First-principles data

| crystal | case | method | remark | lower bound on the base-10 logarithm of the uptake rate on W(110) relative to Si3N4 at 150 °C | lower bound on the base-10 logarithm of the uptake rate on W(110) relative to Si3N4 at 250 °C | lower bound on the base-10 logarithm of the uptake rate on W(110) relative to Si3N4 at 350 °C | orders of magnitude by which uptake on W(110) is faster than on Si3N4 at 150 °C, upper limit | orders of magnitude by which uptake on W(110) is faster than on Si3N4 at 250 °C, upper limit | orders of magnitude by which uptake on W(110) is faster than on Si3N4 at 350 °C, upper limit |
|---|---|---|---|---|---|---|---|---|---|
| bare W(110) surface versus an amorphous Si3N4 surface with 4.3 NH2 per nm² and 4.3 NH per nm² | initial uptake of HfCl4 after the inhibitor benzaldehyde (100 Pa; a full layer wherever it stays), 10 Pa precursor partial pressure | transition-state theory on rev-vdW-DF2//r2SCAN+rVV10 (no better than guessing on published processes) | this method missed its lab check on sticking probabilities; first steps on ideal surfaces, not a film's selectivity; one patch of a glass that a learned potential made; the limits are for a further step that takes 1 s or no time; the slab has a lower form; this approach missed its lab check on selectivity; uptake on Si3N4 may be too high; uptake on W(110) is rough | -2.3 | -5.3 | -7.3 | 0.0 | 0.0 | 0.0 |